When AlCl3 adsorbed on Ru(0001) is calculated with rev-vdW-DF2 (remark: some starts fell apart, so it may be short-lived), the ZPE change on adsorption is 0.01 eV, the q_Bader(ads) is 0.05 e, the adsorption-induced work function change at a coverage of one adsorbate per 1.02 nm² is 0.47 eV and the highest-frequency harmonic mode of the adsorbate is 511 1/cm.
We ran rev-vdW-DF2 on adsorbed CH2CHOH on Mo(110) and found that its ZPE change on adsorption is -0.03 eV, its q_Bader(ads) is -0.75 e, its adsorption-induced work function change at a coverage of one adsorbate per 1.12 nm² is -0.52 eV and its highest-frequency harmonic mode of the adsorbate is 3529 1/cm.